Simulation summary

With r2SCAN+rVV10, we obtain for a surface Zn atom (bonded to 4 O; 1.3 Å below the adsorbate-free surface's top heavy atom; one of 3 alike) beside the adsorbed product of the step O-ZnEt* + O3 → O-Zn(CH2CH2-OOOH)* (earlier: ZnEt2 binds at O-H and loses Et as C2H6) on hydroxylated w-ZnO(0001) with a bridging OH coverage of 5.6 nm⁻² (surface coverage 0.92 nm⁻²) (remark: the slab has an unscreened polarization field; the product may have lower forms) a smallest bond length d(Zn–O) of 1.98 Å and a longest Zn–O bond of 2.02 Å.
Calculations on a surface Zn atom (bonded to 3 O, and to Cl of the adsorbate; 1.7 Å below the adsorbate-free surface's top heavy atom) beside reacted BCl3 (split into BCl2 (on O and Zn) and Cl (on Ga)) on clean surface of InGaZnO4 in the amorphous phase (surface coverage 0.86 nm⁻²) with r2SCAN+rVV10 (remark: one small patch, and a learned potential made the glass; other products may be lower) yield a smallest bond length d(Zn–O) of 1.90 Å, a longest Zn–O bond of 1.98 Å and a Zn(surface)-Cl(adsorbate) bond distance of 2.52 Å.